Simulation summary

Formula	Space group	Case	Method	Result
tetragonal Ti<sub>4</sub>FeNi	P4/mmm	-	GGA-PBEsol	energy of formation -0.29 eV per atom
(100) monoclinic Co<sub>4</sub>Ni<sub>8</sub>Cu surface	C2/m	7.7 Å thick film	GGA-PBEsol	work function 4.55 eV
K2PbSn2Se4	C2/m	-	MACE-MPA-0 (machine-learned potential)	shear modulus (Hill average) 6.53 GPa; Young's modulus (Hill average) 17.29 GPa; Poisson's ratio (Hill average) 0.324; longitudinal speed of sound in a polycrystal 2.297 km/s; transverse speed of sound in a polycrystal 1.173 km/s; elastic Debye temperature 122.5 K
YbIr	-	(110) film, about 12 Å thick	HSE	density of states within about 0.2 eV of the Fermi level 1.111 states/eV per atom
(010) orthorhombic YNbN<sub>2</sub> surface	Pnma	4.9 Å thick film	r²SCAN	work function 3.37 eV
Cd3Zn2Se2Te3	Imm2	-	MS-B86bl	hole mass (harmonic mean over directions) 0.196 m_e
ScInF4	C2/c	-	r²SCAN	lattice constant a 13.43 Å; lattice constant b 5.235 Å; lattice constant c 5.735 Å
trigonal TeP<sub>2</sub>O<sub>6</sub>ClF	P3	-	r2SCAN+D3(BJ)	mean electron mass 1.18 electron masses
Cs<sub>2</sub>MoOF<sub>5</sub>	-	(100) thin film, film thickness ~10 Å, {110}-oriented with respect to the parent cubic axes, Cl in place of the outermost F	GGA-PBEsol	mean distance to the nearest neighbour 2.224 Å; height between the outermost atoms 10.14 Å; distance from a replaced site to the nearest atom of the rest of the film 2.334 Å
(100) tetragonal FrCdP surface	P4/nmm	9.0 Å thick film	HSE	ionization potential 3.19 eV
PdCuBr6	C2/m	-	rVV10	bulk modulus 18 GPa
(010) monoclinic HfPdSi surface	P2<sub>1</sub>/m	3.9 Å thick film	HSE12s	electron affinity 4.30 eV